When B absorbed interstitially just under the Si-terminated ZrSi₂(021) surface (axes c < a < b, 1.6 B atoms/nm², most stable site up to 2.58 Å deep) is calculated with rev-vdW-DF2 (remark: metastable, as a structure with a displaced host atom lies lower), the vibrational frequency of B in the fixed host (lowest of three modes) is 279 cm⁻¹, the vibrational frequency of B in the fixed host (middle of three modes) is 351 cm⁻¹ and the vibrational frequency of B in the fixed host (highest of three modes) is 474 cm⁻¹.
We ran rev-vdW-DF2 on the transition state for diffusion of B into the Mo/Si-terminated tetragonal MoSi2(110) surface (1.9 B atoms/nm², between its most stable site up to 2.15 Å deep and that 2.15 to 4.3 Å deep) (remark: the saddle leads to a state with a displaced host atom) and found that its vibrational frequency of B in the fixed host (lower of two modes across the path) is 432 cm⁻¹ and its vibrational frequency of B in the fixed host (higher of two modes across the path) is 697 cm⁻¹.
We ran rev-vdW-DF2 on the transition state for B diffusion into Cu(100) (1.7 B atoms/nm², between its most stable site on the surface and that up to 2.15 Å deep) and found that its vibrational frequency of B in the fixed host (lower of two modes across the path) is 491 cm⁻¹ and its vibrational frequency of B in the fixed host (higher of two modes across the path) is 602 cm⁻¹.
When an added boron atom in amorphous Ti₃₇Al₂₇C₃₆ (in one cell, at the highest saddle of the easiest endless path, with nearby atoms Al 2.01, Al 2.03, Al 2.20, Al 2.29, Ti 2.29 Å away) is calculated with r2SCAN (remark: a learned potential made the glass; no mode is imaginary here, as the unstable one also moves the host), the vibrational frequency of B in the fixed host (lowest of three modes) is 183 cm⁻¹, the vibrational frequency of B in the fixed host (middle of three modes) is 475 cm⁻¹ and the vibrational frequency of B in the fixed host (highest of three modes) is 777 cm⁻¹.